At the r2SCAN+rVV10 level, the band of the twist of CH2 bonded to C and N (mixed with the rock of CH3 bonded to C; the lower in wavenumber of 2 such; one mode per cell) at the reacting site before the step N-Hf(NH2)(NEtMe)2* + NH3 → N-Hf(NH2)2(NEtMe)* + HNEtMe (earlier: Hf(NEtMe)4 binds at N-H and loses NEtMe as HNEtMe, then NH3 replaces the grafted group's NEtMe with NH2, releasing HNEtMe) on β-Si3N4(0001) surface terminated with 6.0 NH2 and 6.0 NH per nm² (1.5 nm² cell) (remark: not checked against measurements) shows an infrared intensity per cell for polarization perpendicular to the surface of 0.0 km/mol. According to HSE, a complex of aluminum at the hafnium position and an oxygen vacancy in monoclinic hafnium(IV) oxide (on the O site with 4 Hf neighbours at a mean 2.20 Å, net spin 1 μB at charge 0 and 0 μB at charge -1, in a metastable form at charge 0) (remark: the host also self-traps holes; such barriers missed their lab check, and real ones can be far lower) has a Marcus activation energy for hole capture by the defect in charge state -1 of 2.46 eV. At the RPBE//rev-vdW-DF2 level, the reaction SiH3SiH* → SiH3* + SiH* on Si-terminated HfSi(210) (axes b < c < a) (remark: an adsorbate has partly split) shows a barrier height from the adsorbed reactant to the transition state of 0.72 eV. At the GGA-PBEsol level, AlN in the flat-layer P6_3/mmc-type hexagonal structure (planarity imposed), 33.3% of cation sites occupied by Y (clamped to the wurtzite phase's (0001) plane at +1% biaxial strain, one quasi-random Al32Y16N48 cell) (remark: not checked against measurements) shows an a of 3.384 Å and a cell parameter c of 4.748 Å. At the RPBE//r2SCAN+rVV10 level, the ligand transfer F* + Htfac → tfac* + HF (tfac = trifluoroacetylacetonate), which hands tfac to a top Li atom (originally bonded to 5 F) on LiF (100) (1.18 nm² cell) (remark: not checked against measurements) shows an E_ads before reaction (negative = bound) of 0.45 eV and a ΔE from separated reactants to adsorbed products, prior to desorption of 1.75 eV. According to rev-vdW-DF2, the reaction H2* → 2 H* on Al/Co-terminated CoAl(110) precovered with 14.3 Al per nm² (0.91 nm² cell) has a H–H distance at the transition state (breaking bond) of 1.06 Å, an imaginary frequency of the transition state (magnitude, rigid slab) of 1112 1/cm, a q_ads(TS), net Bader charge of -0.75 e and a ZPE(TS) − ZPE(reactant state) of -0.03 eV. At the r2SCAN ΔSCF on r2SCAN+rVV10 geometries level, a C atom (in C6H17HfN2O; bonded to 2 H, N and C; C-N 1.46 Å, C-C 1.53 Å) of the adsorbed product of the step O-Hf(NEtMe)3* + H2O → O-Hf(NEtMe)2(OH)* + HNEtMe (earlier: Hf(NEtMe)4 binds at O-H and loses NEtMe as HNEtMe) on amorphous InGaZnO4 surface with OH at an areal density of 6.9 nm⁻² (coverage 0.86 per nm²) (remark: its lab check passed, but had no case like this; one small patch, and a learned potential made the glass; the surface is metastable, as it has a lower form; the product may have lower forms) shows a binding energy Eb of the carbon 1s level with respect to the vacuum level of the surface without adsorbates (calibrated to one measured line) of 289.72 eV. According to RPBE//rev-vdW-DF2, the reaction Al(CH3)3* → Al(CH3)2* + CH3* on Al/Ni-terminated NiAl(110) precovered with 3.0 Me-amd per nm² (1.64 nm² cell, Me-amd: N,N'-dimethylacetamidinate) (remark: the saddle has no imaginary mode on a rigid slab; the reactant is unbound in this method, so this means little) has a barrier height from the adsorbed reactant to the transition state of 3.22 eV. According to HSE06//r2SCAN+rVV10, H-terminated Ge(110) (one H per top Ge atom) with 2.2 HCl per nm² adsorbed (1.36 nm² cell) (remark: a rebuilt layer, which a real surface needn't reach; r2SCAN+rVV10 missed its lab check on level shifts) has an E_vac(modified) − E_vac(unmodified), each relative to the potential deep in the slab of 0.60 eV. According to r2SCAN + T-matrix and Boltzmann transport, the cobalt interstitial in 4H-carborundum [P6_3mc, No. 186] (4H polytype, charge +1, 2 unpaired electrons, no free-carrier scattering, 1e20 defects/cm³, averaged over directions) (remark: this method missed its lab check on dopants that give free carriers; the defect's scattering is probably a little low; leaves out scattering by the defect's spin or reorientation) has a relative decrease in lattice thermal conductivity κL at 300 K of 55 % and an extra thermal resistivity at T = 300 K of 2.9 m K/kW. According to PBEsol on r2SCAN geometries, one impact of a neutral 50 eV Ar atom on adsorbate-free TiN(100) (incident along the normal, on a line that passes 0.63 Å from N at the top and 1.49 Å from Ti 0.2 Å below the top, slab at 0 K, at the moment of the greatest force on the projectile) (remark: not checked against measurements; one trajectory, not a mean) has a potential energy referenced to the undisturbed surface and a distant projectile of 21.22 eV. According to r²SCAN, a Ga atom (bonded to 4 O; 3.90 Å from the defect) at an O vacancy holding two H (charge +2; as one H on metal and a hydroxyl; the missing O was bonded to 3 Ga; nearest metals Ga at 1.8 Å, Ga at 1.9 Å, Ga at 2.3 Å, Ga at 3.0 Å and Ga at 3.7 Å) in amorphous Ga2O3 (remark: not checked against measurements; a learned potential made the glass; without the cell's charged background, about 0.2 eV higher per unit of positive charge; with the core hole its sign may differ) has a ΔEB(Ga 1s, initial state) with respect to the pristine-film Ga average of 0.55 eV and an initial-state Ga 1s core-level binding energy shift relative to the same atom in the defect-free structure of 0.09 eV. According to rev-vdW-DF2, the band of the C-C stretch of CH2 bonded to two C (mixed with the bend of CH bonded to two C and Ru; one mode per cell) at the reacting site after the step Ru(chd)(CO)3 → Ru(chd)(CO)2* + CO (chd = 1,3-cyclohexadiene) on hydroxyl-covered (0001) face of alpha-Al2O3 with 15.3 bridged OH groups/nm² (1.4 nm² cell) (remark: the product may have lower forms) has an average length of the stretching bonds of 1.521 Å. According to ωB97M-V//r2SCAN+rVV10, the reaction HfBr3* + F* + HBr(g) → HfBr4* + HF(g) at a top Hf atom (originally bonded to 6 F; already out on the surface, 6.3 Å from its lattice site) on fluorinated m-HfO2(-111), F areal density 18.3 × 10¹⁴ cm⁻² (in a rebuilt form of the surface, 1.31 nm² cell) (remark: not checked against measurements; a state may be metastable; the surface has many rebuilt forms, and lower ones may exist; the surface is metastable, as it has a lower form) has a ligand-uptake reaction energy of 0.50 eV. At the r2SCAN+rVV10 level, AlN with dual cation substitution by Zn (16.7%) and Si (16.7%) in the layered-hexagonal (h-BN-type) phase, layers held planar (clamped to the wurtzite phase's (0001) plane at -3% biaxial strain, one quasi-random Al32Zn8Si8N48 cell) (remark: not checked against measurements) shows an energy difference from the wurtzite film, E − E_film(wurtzite) of 688.6 meV per formula unit. At the optB88-vdW//rev-vdW-DF2 level, CH3CH2OH* → CH3CH2O* + H* on Cp-precovered Ir(111) (1.9 Cp/nm²) (1.61 nm² cell) (remark: the same calculation in rev-vdW-DF2 missed its lab check on clean surfaces' barriers; the layer has a lower arrangement that the search missed) shows a barrier height from the adsorbed reactant to the transition state of 0.67 eV and a reverse Ea relative to isolated adsorbed products of 0.63 eV.